When InGa3C3 [P-6m2] is calculated with GGA-PBEsol, the min. optical phonon freq. at Γ (imag. as negative) is 71.43 cm-1. We ran PET-OMat-S (machine-learned potential) on Al4 Cu1 Ir1 [I422, no. 97] and found that its min. optical phonon freq. at Γ (imag. as negative) is 114.2 cm-1. When ordered Cs₀.₅Rb₀.₅CuO₂ [Amm2, no. 38] is calculated with SevenNet-0 (machine-learned potential), the min. optical phonon freq. at Γ (imag. as negative) is 56.38 cm-1. We ran GGA-PBEsol on BaSrF2I2 [P21/m] and found that its min. optical phonon freq. at Γ (imag. as negative) is 14.39 cm-1. We ran PET-OMAD-S (machine-learned potential) on Sn2GeSi [R3m] and found that its min. optical phonon freq. at Γ (imag. as negative) is 40.55 cm-1. We ran GGA-PBE on ordered Ta₀.₂₅Nb₀.₇₅ [Fm3̄m, no. 225] and found that its min. optical phonon freq. at Γ (imag. as negative) is 144.4 cm-1. When Pd5 Pt1 Si3 [Amm2, no. 38] is calculated with MACE-MPA-0 (machine-learned potential), the min. optical phonon freq. at Γ (imag. as negative) is 42.83 cm-1. We ran GGA-PBEsol on Cd2 I1 P1 [P3m1, no. 156] and found that its min. optical phonon freq. at Γ (imag. as negative) is 29.85 cm-1. We ran PET-OMAD-S+D3(BJ) (machine-learned potential) on ordered GaP₀.₂As₀.₈ [R3m, no. 160] and found that its min. optical phonon freq. at Γ (imag. as negative) is 40.88 cm-1. When Al2NP [R-3m] is calculated with MACE-MPA-0 (machine-learned potential), the min. optical phonon freq. at Γ (imag. as negative) is 164.1 cm-1. When Cd1 Cu2 Sn1 [P6̄m2, no. 187] is calculated with GGA-PBE, the min. optical phonon freq. at Γ (imag. as negative) is 91.79 cm-1. When Si6 Ta1 W2 [Fmmm, no. 69] is calculated with PET-OMat-S (machine-learned potential), the min. optical phonon freq. at Γ (imag. as negative) is 121.0 cm-1. When ordered GaAs₀.₂Sb₀.₈ [Cm, no. 8] is calculated with GGA-PBEsol, the min. optical phonon freq. at Γ (imag. as negative) is 47.96 cm-1. We ran Stillinger-Weber (force field) on Se1 Te2 Zn3 [Imm2, no. 44] and found that its min. optical phonon freq. at Γ (imag. as negative) is 76.57 cm-1. We ran GGA-PBEsol on MgCdZn2S4 [P3m1] and found that its min. optical phonon freq. at Γ (imag. as negative) is 41.54 cm-1 and its relative permittivity ε_r (electronic contribution, averaged over directions) is 5.593. When HgZnSeTe [P3m1] is calculated with Stillinger-Weber (force field), the min. optical phonon freq. at Γ (imag. as negative) is 56.52 cm-1. We ran SevenNet-l3i5 (machine-learned potential) on ordered Cd₀.₅Zn₀.₅Se₀.₂₅Te₀.₇₅ [R3m, no. 160] and found that its min. optical phonon freq. at Γ (imag. as negative) is 26.60 cm-1. We ran MACE-MPA-0 (machine-learned potential) on Mn1 Pd1 Te2 [P3̄m1, no. 164] and found that its min. optical phonon freq. at Γ (imag. as negative) is 44.75 cm-1. We ran GGA-PBEsol on ordered Sc₀.₅Ga₀.₂₅Al₀.₂₅N [P4/mmm, no. 123] and found that its min. optical phonon freq. at Γ (imag. as negative) is 118.0 cm-1. We ran MACE-MPA-0 (machine-learned potential) on Hf1 N3 Ti2 [P3̄m1, no. 164] and found that its min. optical phonon freq. at Γ (imag. as negative) is 117.5 cm-1. We ran PET-OMAD-S (machine-learned potential) on ordered Sc₀.₈In₀.₂N [C2/m, no. 12] and found that its min. optical phonon freq. at Γ (imag. as negative) is 129.9 cm-1. When Ag1 Au1 Nb2 Sc2 [Cm, no. 8] is calculated with GGA-PBE, the min. optical phonon freq. at Γ (imag. as negative) is 61.63 cm-1. When S1 Se1 Sn1 Zn1 [R3m, no. 160] is calculated with rev-vdW-DF2, the min. optical phonon freq. at Γ (imag. as negative) is 32.71 cm-1. We ran GGA-PBEsol on Co1 Ni1 Pd1 Pt1 [P4mm, no. 99] and found that its min. optical phonon freq. at Γ (imag. as negative) is 102.0 cm-1. When Cu2 Ru4 Ta3 Ti3 [P3̄m1, no. 164] is calculated with PET-OMAD-S (machine-learned potential), the min. optical phonon freq. at Γ (imag. as negative) is 46.12 cm-1. We ran EAM (force field) on CoNiCu2 [Pmmm] and found that its min. optical phonon freq. at Γ (imag. as negative) is 123.5 cm-1. We ran GGA-PBE on Ti2SiGe [C2/m] and found that its min. optical phonon freq. at Γ (imag. as negative) is 69.51 cm-1. When ordered Cd₀.₄Zn₀.₆S₀.₈Se₀.₂ [R3m, no. 160] is calculated with Stillinger-Weber (force field), the min. optical phonon freq. at Γ (imag. as negative) is 50.00 cm-1. We ran PET-MAD-S 1.6 (machine-learned potential) on S2 Ta1 Ti1 [Imm2, no. 44] and found that its min. optical phonon freq. at Γ (imag. as negative) is 135.7 cm-1. When Al1 Cu1 Ni1 [Cm, no. 8] is calculated with PET-OMat-S (machine-learned potential), the min. optical phonon freq. at Γ (imag. as negative) is 106.8 cm-1. We ran MACE-MPA-0 (machine-learned potential) on Co1 Fe2 Ni1 [P4/mmm, no. 123] and found that its min. optical phonon freq. at Γ (imag. as negative) is 166.9 cm-1. We ran MACE-MPA-0 (machine-learned potential) on Al5 Ni1 Pt2 Ru2 [P4mm, no. 99] and found that its min. optical phonon freq. at Γ (imag. as negative) is 54.35 cm-1.